DFT results

With DFT (PBE), we obtain for monoclinic Si2SnGe [P2_1/m] a volume of 25.0 Å³ per atom.
With r2SCAN meta-GGA, we obtain for the (110) surface of Au [Fm-3m] (17.2 Å film) a surface energy of 1.10 J/m². In the lab, Au (Fm-3m) shows a mean surface energy of 1.41 J/m² (near melting point).